(010) strontium pyrotantalate surface (space group #63)
functional: r2SCAN
surface energy: 0.55 J/m2

(101) Ga4Sb3As surface (space group #121)
functional: r²SCAN+rVV10
surface energy: 0.84 J/m2

BaAs2 (space group Pc), (021) surface
functional: r²SCAN+rVV10
remark: may be polar
surface energy: 0.61 J/m2

(100) La4GeTe3 surface (space group #139)
functional: r2SCAN
surface energy: 0.49 J/m2